First-principles data

With rMS-RPBEl, we obtain for barium digermanide (BaGe2) (P6/mmm) a density of states within about 0.2 eV of the Fermi level of 0.533 states/eV per atom, a mean Fermi velocity of 5.381 10⁵ m/s and an energy relative to the I41/amd structure of 33.31 meV/atom.

Calculations on Co3Pd2Pt3 (P3m1) with TM yield a density of states within about 0.2 eV of the Fermi level of 1.002 states/eV per atom, a spin polarisation near the Fermi level of -59.75 % and a largest spin moment on one atom of 2.040 μB.